Calculations on tetragonal rutile VO<sub>2</sub> ((110) biaxial strain, ε = +1.5%) with v2-sregTM yield a density of states within about 0.2 eV of the Fermi level of 0.505 states/eV per atom, a spin polarisation near the Fermi level of 99.98 % and a largest spin moment on one atom of 1.101 μB.
Calculations on YAu<sub>2</sub>Mg<sub>2</sub> (space group I4/mmm, no. 139) with HSE06 yield a calculated band gap of 0.00 eV.